PBE predicts that the (010) facet of monoclinic CoNiCuSn (space group P21/m, monoclinic) (film 6.4 angstroms in thickness) has a work function of 4.54 eV. PBEsol predicts that a sheet of SnPtSSe3 (space group Pm) (4 layers) (remark: doubtful: the gap is so narrow that the bands may be inverted) has a hole mass (harmonic mean over directions) of 0.523 m_e. PBEsol predicts that the (11-20) facet of hexagonal LiFeN (space group P63mc, hexagonal) (film 5.9 angstroms in thickness) (remark: doubtful) has a work function of 3.26 eV. PBE predicts that a substitutional vanadium impurity at the Sn site in tetragonal HfSnSi2O8 (space group I-4m2, tetragonal) (1/4 substitution) has a substitution energy of -1.13 eV. LDA predicts that Mn2NiAu (space group P4/mmm) has a density of states within about 0.2 eV of the Fermi level of 0.791 states/eV per atom, a mean Fermi velocity of 3.878 10⁵ m/s, a spin polarisation near the Fermi level of -61.16 % and a largest spin moment on one atom of 3.418 μB. LDA predicts that a (110)-oriented slab of ordered Sc0.5Al0.5N (around 8 Å thick, {100} surface in the parent cubic setting) has a lattice constant a of 4.258 Å, a lattice constant b of 4.276 Å, a mean distance to the nearest neighbour of 2.050 Å and a height between the outermost atoms of 6.517 Å. HSE06@PBE predicts that the (110) facet of zinc-blende AlP (space group F-43m, cubic) (film 7.7 angstroms in thickness) has an ionization energy of 6.26 eV. HSE06 gives the (11-20) surface of α-Mg3Bi2 (space group P-3m1) (9.4 Å film) an electron affinity of 3.86 eV.